Calculated properties

- conversion of adsorbed AlH(CH$_{3}$)$_{2}$ and adsorbed TaF$_{5}$ into adsorbed AlH(CH$_{3}$)$_{2}$F and adsorbed TaF$_{4}$ on Al-terminated Al$_{3}$Ta(110): rev-vdW-DF2 tantalum-fluorine distance in the activated complex (bond being broken) 2.49 angstrom, r(Al···F) of the newly forming bond in the transition structure 2.34 angstrom, magnitude of the TS imaginary frequency with the slab atoms held fixed 141 cm⁻¹, Bader charge on the adsorbate in the transition state (net) -2.58 e, ZPE correction to the forward barrier -0.02 eV